We ran PET-OMat-S (machine-learned potential) on Mn₂Ir₂SnSi (Pmn2₁, #31) and found that its bulk modulus B is 107 GPa. We ran EAM (force field) on PtAgCuAl (Pmmm, #47) (+1% uniaxial strain along [010]) (remark: doubtful: it relaxed to a cell whose proportions differ from the given one's by over 8%) and found that its atomic volume is 15 Å³ per atom. We ran GFN1-xTB (tight binding) on C₇Si₅ (C2, #5) and found that its lowest q = 0 optical phonon frequency ν_opt (minus sign if imaginary) is 250.6 1/cm. We ran PBE+D3(BJ) on MoSTe (R3m, #160) (at 2 GPa) (remark: doubtful: the gap is so narrow that the bands may be inverted) and found that its orientationally averaged effective hole mass (harmonic average) is 0.771 m₀. We ran r²SCAN on C15 TiCo2 (Fd-3m) and found that its mean density of states in a window of roughly ±0.2 eV centred on E_F is 1.334 states/eV per atom. When LaNi₂P₂ (I4/mmm, #139) is calculated with r²SCAN, the mean density of states in a window of roughly ±0.2 eV centred on E_F is 0.392 states/eV per atom. As measured, unstrained TiO2 (anatase, I41/amd) has a hole mass of 0.8 m_e. We ran mBJ on rutile TiO₂ (+2.25% shear strain between [100] and [001]) and found that its orientationally averaged effective hole mass (harmonic average) is 2.555 m₀. We ran LDA on SnPbS₄ (I-4, #82) and found that its formation enthalpy is -0.2 eV/atom. When beta-Fe2PO5 (I41/amd) (+1% uniaxial strain along [110]) is calculated with PET-OMat-S (machine-learned potential), the total energy per atom referenced to zero strain is 0.631 meV per atom and the tension-positive uniaxial stress is 1.734 GPa. We ran SCAN on ordered HgSe₀.₅Te₀.₅ (P-4m2, #115) and found that its theoretical bandgap is 0.0 eV. We ran PBE on CdSnSeTe (P3m1, #156) (on the lattice of CdZnSeTe) and found that its mean density of states in a window of roughly ±0.2 eV centred on E_F is 0.166 states/eV per atom and its average Fermi velocity is 4.601 10⁵ m/s. When Sc3AlN4 (R-3m) is calculated with PBEsol, the crystal density is 4.332 g cm⁻³, the avg. NN distance r_NN is 2.174 Å, the lattice parameter along the a axis is 3.097 Å, the unit cell dimension c is 30.16 Å and the mean distance d_avg of the 6 nearest atoms from the Al site is 2.112 Å. In experiments on MnPd (P4/mmm), the ordered moment is 4.4 μB (for Mn, neutron diffraction). We ran AM05 on MnPd (R-3m) (remark: not the ground state) and found that its mean density of states in a window of roughly ±0.2 eV centred on E_F is 0.735 states/eV per atom, its average Fermi velocity is 4.818 10⁵ m/s, its electron spin polarization in an energy window around E_F is -55.44 % and its max. atomic spin moment m_s is 3.773 μ_B. We ran PBEsol on HfMoZrNbO₈ (P2, #3) and found that its mean density of states in a window of roughly ±0.4 eV centred on E_F is 0.229 states/eV per atom and its electron spin polarization in an energy window around E_F is 56.32 %. When ordered Na₀.₈Li₀.₂F (R-3m, #166) (+1% uniaxial strain along [0001]) is calculated with PBEsol, the lattice parameter along the a axis is 3.188 Å, the unit cell dimension c is 39.80 Å, the crystal density is 2.757 g cm⁻³, the avg. NN distance r_NN is 2.256 Å, the minimum first-shell distance around Na is 2.300 Å and the longest Na bond length in the first coordination shell is 2.301 Å. When YAlO₃ (R-3c, #167) (started as R3c) is calculated with HSE03, the theoretical bandgap is 6.6 eV. We ran PBEsol on VWC2 (Pmm2) (-4.5% biaxial strain in the (001) plane, other dimensions held) and found that its mean density of states in a window of roughly ±0.2 eV centred on E_F is 0.605 states/eV per atom, its average Fermi velocity is 3.430 10⁵ m/s, its total energy per atom referenced to zero strain is 121.5 meV per atom and its mean in-plane stress σ_∥ (positive = tensile) is -49.50 GPa. When Ga6Al2P7As (P3m1) is calculated with PBEsol, the CBM effective mass is 0.29 m₀. We ran LDA on KLaTi₂O₆ (Amm2, #38) and found that its CBM effective mass is 0.89 m₀. When CdSnO3 (Pnma) is calculated with MACE-MPA-0+D3(BJ) (machine-learned potential), the atomic volume is 12 Å³ per atom. We ran LAK on LiCd₃ (Fm-3m, #225) (at 3 GPa) and found that its mean density of states in a window of roughly ±0.2 eV centred on E_F is 0.216 states/eV per atom and its average Fermi velocity is 14.05 10⁵ m/s. When TiMoSe₂Te₂ (P-6m2, #187) is calculated with PBEsol, the mean density of states in a window of roughly ±0.2 eV centred on E_F is 0.516 states/eV per atom. When Ga2TeSe (P-6m2) is calculated with r²SCAN+D3(BJ), the orientationally averaged effective hole mass (harmonic average) is 0.228 m₀, the VRH shear modulus G is 18.28 GPa, the Hill-averaged Young's modulus is 45.05 GPa, the elastic modulus C11 is 90.19 GPa and the elastic modulus C12 is 23.48 GPa. We ran PBE on ZrSi₃C₂Ge₂ (P3m1, #156) and found that its mean density of states in a window of roughly ±0.2 eV centred on E_F is 0.308 states/eV per atom.